{"formula": "HfO2", "sg": "P42/nmc", "xc": "a calculation of effective masses (r2SCAN on HSE06's structure, without spin-orbit coupling)", "energy separation between the VBM and the opposite-spin valence band edge [eV]": 0.00}
{"formula": "PbMgSc4S8", "sg": "F-43m", "xc": "a calculation of effective masses (r2SCAN on HSE06's structure, without spin-orbit coupling)", "energy separation between the VBM and the opposite-spin valence band edge [eV]": 0.00}